compound, system, method, remark, result
amorphous Ga-Zn oxide (Ga:Zn = 1:5), "O atom (bonded to 1 Ga and 3 Zn; 3.62 Å from the defect) at an O vacancy (charge +2; the missing O was bonded to 2 Ga and 1 Zn; nearest metals Ga at 2.1 Å, Zn at 2.6 Å, Zn at 3.0 Å, Ga at 3.3 Å and Zn at 3.4 Å)", HSE06 on r2SCAN geometries, "such values missed their lab check; a learned potential made the glass; the sign means little, as η is near 1", quadrupole coupling C_Q of ¹⁷O -3.11 MHz
"amorphous multicomponent oxide with In, Ga and Zn cations in a mole ratio of 3:2:1", "O atom (bonded to 2 In, 1 Ga and 1 Zn; 3.47 Å from the defect) at an O vacancy holding one H (charge -1; as H on metal; the missing O was bonded to 2 In, 1 Ga and 1 Zn; nearest metals Ga at 1.9 Å, Zn at 2.1 Å, In at 2.2 Å, In at 2.4 Å and In at 3.6 Å)", HSE06 on r2SCAN geometries, "such values missed their lab check; a learned potential made the glass; it may ionize in a larger cell; metals trap two of the electrons, and in HSE06 such forms are almost never as stable as charge +1", quadrupole coupling C_Q of ¹⁷O 2.46 MHz
amorphous ternary oxide containing indium and gallium in a mole ratio of 1 to 1, "O atom (bonded to 2 In and 2 Ga; 2.74 Å from the defect) at interstitial H (charge -1; as a hydroxyl; nearest metals Ga at 2.3 Å, Ga at 2.6 Å, In at 2.6 Å, Ga at 2.6 Å and In at 2.7 Å)", LAK on r2SCAN geometries, "such values missed their lab check; a learned potential made the glass; metals trap two of the electrons, and in HSE06 such forms are almost never as stable as charge +1; includes a lasting rearrangement of the glass", quadrupole coupling C_Q of ¹⁷O -1.73 MHz
amorphous In2O3, "O atom (bonded to 3 In; 3.31 Å from the defect) at interstitial H (charge -1; as H on metal; nearest metals In at 1.9 Å, In at 2.8 Å, In at 2.8 Å, In at 3.1 Å and In at 3.5 Å)", LAK on r2SCAN geometries, such values missed their lab check; a learned potential made the glass; usually not the lowest form at this charge, quadrupole coupling C_Q of ¹⁷O 3.10 MHz
amorphous ternary oxide containing indium and zinc in a mole ratio of 1 to 3, "O atom (bonded to 4 Zn; 3.04 Å from the defect) at an O vacancy with one H 3.0 Å away (charge -1; as H on metal; the missing O was bonded to 1 In and 3 Zn; the metals nearest to the vacant site are Zn at 1.4 Å, Zn at 1.5 Å, In at 2.1 Å, Zn at 2.5 Å and Zn at 3.2 Å)", DFT-r2SCAN, "such values missed their lab check; a learned potential made the glass; it may ionize in a larger cell; metals trap two of the electrons, and in HSE06 such forms are almost never as stable as charge +1", quadrupole coupling C_Q of ¹⁷O -2.33 MHz; field-gradient asymmetry η 0.88
amorphous In-Ga-Zn oxide (In:Ga:Zn = 4:2:3), "O atom (bonded to 3 In; to 3 In and 1 Zn without the defect; 2.91 Å from the defect) at interstitial H (charge -1; as a hydroxyl; nearest metals Zn at 2.4 Å, In at 2.7 Å, In at 2.8 Å, In at 2.8 Å and Ga at 3.4 Å)", HSE06 on r2SCAN geometries, "such values missed their lab check; a learned potential made the glass; it may ionize in a larger cell; metals trap two of the electrons, and in HSE06 such forms are almost never as stable as charge +1; includes a lasting rearrangement of the glass", quadrupole coupling C_Q of ¹⁷O 4.22 MHz
amorphous Ga-Zn oxide (Ga:Zn = 2:1), "O atom (neighbours Ga at 1.81 Å (which has 4 O), Ga at 1.87 Å (4 O), Zn at 2.05 Å (5 O); 3.09 Å from the defect) at an O vacancy holding one H (charge +1; as H on metal; the missing O was bonded to 3 Ga; nearest metals Ga at 1.7 Å, Ga at 2.1 Å, Ga at 3.0 Å, Ga at 3.0 Å and Zn at 3.1 Å)", HSE06 on r2SCAN geometries, such values missed their lab check; a learned potential made the glass, quadrupole coupling C_Q of ¹⁷O 5.30 MHz; field-gradient asymmetry η 0.58
amorphous ternary oxide containing indium and gallium in a mole ratio of 1 to 5, "O atom (bonded to 3 Ga; 2.77 Å from the defect) at an O vacancy holding one H (charge -1; as H on metal; the missing O was bonded to 1 In and 2 Ga; nearest metals Ga at 1.7 Å, In at 1.9 Å, Ga at 2.1 Å, Ga at 3.1 Å and Ga at 3.6 Å)", LAK on r2SCAN geometries, "such values missed their lab check; a learned potential made the glass; metals trap two of the electrons, and in HSE06 such forms are almost never as stable as charge +1", quadrupole coupling C_Q of ¹⁷O 5.77 MHz